We ran HSE06 on RbLi2CrO4 in I-42m (spins alternating (101) planes) and found that its maximum spin magnetic moment on a single atom is 0.976 μB.
When trigonal TiMo₂S₂Se₄ in P3m1 (at 0.5 gigapascals) is calculated with LDA, the computed band-gap energy is 0.00 eV.
When tetragonal Fe₇Pd₉ in I4/mmm is calculated with HSE06 (remark: not the ground state), the average volume per atom is 14.7 Å³/atom.
When PtTi7 in Fm-3m is calculated with EAM (force field) (remark: without LO-TO splitting), the highest phonon wavenumber at q = 0 (without LO–TO splitting) is 302 cm^-1.
We ran PET-OMAD-S (machine-learned potential) on tetragonal Zn₈Ag in I4/mmm and found that its average volume per atom is 14.3 Å³/atom.
When cubic Kr in Im3̄m (at 1 gigapascals) is calculated with MGGAC, the computed direct gap E_g,dir is 9.300 eV. Measurements on Kr (solid, Fm-3m) at ambient pressure find a band gap of 11.7 eV (from Wannier series limit, n=2 and 3 lines, optical exciton series).
We ran r²SCAN on Mn2Ti2CSi2 in I4/mmm (remark: doubtful) and found that its average volume per atom is 12.8 Å³/atom.
We ran GGA-PBEsol on tetragonal RhCo₃Al₄ in P4/mmm (uniaxial strain ∥ [001]: +1.5%) and found that its mean density of states in a window of roughly ±0.2 eV centred on E_F is 0.525 states/eV per atom, its E_strained − E_unstrained is 1.899 meV atom⁻¹ and its uniaxial tensile stress (negative in compression) is 3.364 GPa.
We ran r²SCAN on Y6Te2S in C2/m (remark: doubtful: the cell's symmetry or starting geometry may have kept it from a lower structure) and found that its crystallographic density D_x is 4.981 g/cc, its mean NN distance is 2.912 angstrom, its a-axis length is 15.08 angstrom, its lattice parameter b is 3.956 angstrom, its lattice constant c is 9.545 angstrom and its interaxial angle β in the conventional cell is 106.0 degrees.
When tetragonal SrPdSb₃ in I4mm is calculated with r2SCAN+rVV10+SOC, the average volume per atom is 27.0 Å³/atom.
When tetragonal OsAl₂B₂ in P4/mbm (using the FeAl₂B₂ cell parameters) is calculated with optB86b-vdW, the mean density of states in a window of roughly ±0.2 eV centred on E_F is 0.245 states/eV per atom.
When orthorhombic Nb₅Bi in Cmmm is calculated with PET-OMat-S (machine-learned potential), the average volume per atom is 19.3 Å³/atom.
When MoFeCoGe in F-43m is calculated with GGA-PBEsol, the mean density of states in a window of roughly ±0.2 eV centred on E_F is 0.788 states/eV per atom, the average band velocity magnitude at E_F is 2.517 10⁵ m/s, the spin polarisation of the electronic states near the Fermi level is 38.40 %, the Hill shear modulus is 65.57 GPa, the Young's modulus E in the Hill approximation is 180.4 GPa and the elastic constant C11 is 288.3 GPa.
When Si5C3 in P-4m2 (at 3 GPa) is calculated with r²SCAN, the computed band-gap energy is 0.00 eV.
We ran GGA-PBEsol on monoclinic Sr₂Zr₃O₈ in C2/m and found that its bulk modulus B_0 is 114 GPa.
When CuMoO4 in Cmcm is calculated with TASK, the magnetic moment is 0.17 μB per atom.